DFT results

SCAN+rVV10 gives Zr2S2TeSe [Pmc21] (remark: doubtful: it includes the strain energy of another functional's geometry) a ΔHf of -1.53 eV/atom. r2SCAN meta-GGA gives scheelite-type lutetium arsenate a ΔHf of -2.61 eV/atom. rSCAN gives NbIr2Cu3Al2 [#156] (remark: doubtful: it includes the strain energy of another functional's geometry) a ΔHf of -0.31 eV/atom. optB86b-vdW predicts that Cr4BC [P4/mbm] (remark: doubtful: it includes the strain energy of another functional's geometry) has a ΔHf of -0.21 eV/atom.